{"compound": "ordered In0.25Ga0.75P0.25As0.75", "space_group": "Pmm2", "method": "PET-OMAD-S+D3(BJ) (machine-learned potential)", "formation enthalpy [eV per atom]": -0.24}
{"compound": "Au2PbPAs", "space_group": "Amm2", "method": "LDA", "remark": "doubtful: it includes the strain energy of another functional's geometry", "formation enthalpy [eV per atom]": -0.01}
{"compound": "Sr2CuAsO6", "space_group": "Fm-3m", "method": "GGA-PBE", "remark": "doubtful: it includes the strain energy of another functional's geometry", "formation enthalpy [eV per atom]": -1.65}
{"compound": "KIn2Ga", "space_group": "F-43m", "method": "SCAN", "formation enthalpy [eV per atom]": -0.04}